DFT results

compound & symmetry & case & theory & valence band maximum below the vacuum level [eV] \\
\hline
monoclinic AlMo(PO4)3 & P21/c, monoclinic & (001) facet & r2SCAN meta-GGA & 8.25 \\
calcite calcium carbonate & R-3c, rhombohedral & (10-14) facet & r2SCAN meta-GGA & 6.18 \\